α-Al₂O₃ (0001) (hydroxylated, bridging OH: 15.3 nm⁻²), C atom (bonded to 2 O and C) of intact adsorbed CF3COOH, θ = 0.73 nm⁻² by HSE06 ΔSCF on r2SCAN+rVV10 geometries (remark: not checked against measurements; partly dissociated, with a bond stretched by over 18%; less sure, as electrons probably drifted into a level that the hole pulls down) → C 1s binding energy shift relative to C bonded to 2 O and C in gas-phase CF₃COOH -2.80 eV
clean amorphous InGaZnO₄, C atom (bonded to 2 F and C, and to O of the surface; one of 2 alike) of intact adsorbed hexafluorobutadiene, θ = 0.86 nm⁻² by r2SCAN ΔSCF on r2SCAN+rVV10 geometries (remark: not checked against measurements; one small patch, and a learned potential made the glass; a bond of the surface opens) → C 1s binding energy shift relative to C bonded to 2 F and C in gas-phase C₄F₆ 0.13 eV, initial-state C 1s CLS vs. C with 2 F and one C as nearest neighbors in C₄F₆ vapor 0.92 eV, ΔBE_final-state(C 1s) vs. C bonded to 2 F and C in C₄F₆(g) -0.79 eV
amorphous HfO₂ with a surface OH density of 6.7 nm⁻², C atom (bonded to 2 C and N) of intact adsorbed aniline, θ = 0.84 nm⁻² by HSE06 ΔSCF on r2SCAN+rVV10 geometries (remark: not checked against measurements; one small patch, and a learned potential made the glass) → binding-energy shift ΔE_b of the C 1s photoemission peak from that of C bound to N and 2 C in gaseous benzenamine -0.76 eV
low-cristobalite SiO₂ (101) facet terminated by single silanols at 4.9/nm², C atom (in a molecule with no bond to the surface; bonded to H, 2 C and Hf; one of 5 alike) of intact adsorbed HfCp(NMe2)3, θ = 0.61 nm⁻² by r2SCAN ΔSCF on r2SCAN+rVV10 geometries (remark: not checked against measurements) → ΔE_B(C 1s) vs. C bonded to H, 2 C and Hf in HfCp(NMe2)3(g) 0.39 eV, initial-state part of the C 1s shift (relative to C bonded to H, 2 C and Hf in gaseous HfCp(NMe2)3) 1.07 eV, final-state (screening) part of the C 1s shift (relative to C bonded to H, 2 C and Hf in gaseous HfCp(NMe2)3) -0.68 eV